Simulation summary

NbCr3C4 (space group Pm-3m) was studied in r²SCAN+SOC (remark: doubtful: the cell and its end members may not have kept one structure), where its E_mix (ref. NbC and CrC, both Fm-3m) equals 54.39 meV atom⁻¹.